First-principles data

Within r²SCAN+rVV10, AgBaTeF [P4/nmm] is found to have a magnetic moment of 0.0 μB per atom. TcReTi [P3m1] was studied in r2SCAN, where its magnetic moment equals 0.0 μB per atom. Within r²SCAN+rVV10, cesium dimolybdate [P21/c] is found to have a magnetic moment of 0.0 μB per atom. Within PBEsol, Ca2Cd5Si [P4/mmm] is found to have a magnetic moment of 0.0 μB per atom. BeThC [Cmcm] was studied in r²SCAN+rVV10, where its magnetic moment equals 0.0 μB per atom. GaErSr [Pnma] was studied in r2SCAN (remark: 4f moments left out), where its magnetic moment equals 0.0 μB per atom. Ag3SeI [Cc] was studied in PBE, where its magnetic moment equals 0.0 μB per atom. HgBiO2I [P4mm] was studied in rev-vdW-DF2, where its magnetic moment equals 0.0 μB per atom.